DFT results

Task: estimate the SG4 result for Ni3CuTi12 [I4/mmm] (remark: doubtful: it includes the strain energy of another functional's geometry).
Answer: excess enthalpy over a mechanical mixture of P4/mmm Ti3Cu and P4/mmm Ti3Ni 7.661 meV/atom